Computed values

With CCSD(T) embedded in RPA+, we obtain for N interstitial migration in 3C-SiC (singly positive, unpaired electrons: 2) (remark: If the spin changes on the way, to 0 unpaired electrons, the barrier in r2SCAN could be as low as 1.42 eV; If the spin changes on the way, to 0 unpaired electrons, the barrier in HSE06 could be as low as 1.19 eV; The region's orbitals weren't clearly set apart from the rest in both structures, so the two regions may not be alike; this method missed its lab check) a three-dimensional diffusion barrier of 2.70 eV.